DFT results

## PdMn [P4/mmm, #123], at 6 GPa
WC results
remark: not the ground state; doubtful: the average over energy may be far from the value at the Fermi level itself, and can even change the other way
density of states within about 0.2 eV of the Fermi level: 0.459 states/eV per atom

## cubic U₃Si
r2SCAN meta-GGA results
density of states within about 0.2 eV of the Fermi level: 1.822 states/eV per atom
mean Fermi velocity: 2.023 10⁵ m/s

## MoIrCo5Al [Amm2], -0.5% biaxial strain in the (100) plane
GAM results
remark: doubtful: the average over energy may be far from the value at the Fermi level itself, and can even change the other way
density of states within about 0.2 eV of the Fermi level: 1.369 states/eV per atom

## NiLaMg₂ [Cmcm, #63]
revTPSS results
density of states within about 0.2 eV of the Fermi level: 0.617 states/eV per atom

## Sr2Cu2Al [R-3m], +2.4% biaxial strain in the (0001) plane
r2SCAN+SOC results
density of states within about 0.2 eV of the Fermi level: 0.647 states/eV per atom
energy relative to the unstrained cell: 11.88 meV/atom
mean in-plane stress, positive in tension: 2.545 GPa

## PtPdRb₂O₄ [Amm2, #38]
r2SCAN+rVV10 results
density of states within about 0.2 eV of the Fermi level: 0.735 states/eV per atom

## La₄O₃ [I4/mmm, #139]
OFR2 results
density of states within about 0.2 eV of the Fermi level: 0.693 states/eV per atom

## Ta₂Se₃ [P2₁/m, #11]
OFR2 results
density of states within about 0.2 eV of the Fermi level: 0.429 states/eV per atom

## NiZr₂SbP [P6₃/mmc, #194], +2.4% biaxial strain in the (0001) plane
v2-sregTM results
density of states within about 0.2 eV of the Fermi level: 0.483 states/eV per atom

## Os₂Er [Fd3̄m, #227]
PBEsol+U results
density of states within about 0.2 eV of the Fermi level: 0.988 states/eV per atom
spin polarisation near the Fermi level: 3.27 %
largest spin moment on one atom: 3.013 μB

## AlCu₃ [P6₃/mmc, #194]
MS-PBEl results
density of states within about 0.2 eV of the Fermi level: 0.312 states/eV per atom

## In₂PdCoZr₂Mg₂ [P4̄m2, #115]
DFT-LDA results
density of states within about 0.2 eV of the Fermi level: 0.418 states/eV per atom